First-principles data

When BaNiGe [Pnma, no. 62] is calculated with r2SCAN, the unscreened plasma energy ħω_pl is 1.9 eV, the root mean square electron velocity on the Fermi surface is 0.21 ×10⁶ m/s, the ħω_ln is 11 meV, the coupling-weighted RMS phonon energy is 14 meV, the electron-phonon coupling constant λ times mean square phonon energy is 100 meV² and the λ-weighted median phonon energy is 11 meV.